At the HSE06 hybrid DFT level, HfGeSe in P4/nmm shows a calculated bandgap energy of 0.00 eV. According to r2SCAN meta-GGA, RbCaRhH₆ in No. 216 has a calculated minimum direct band gap of 3.24 eV.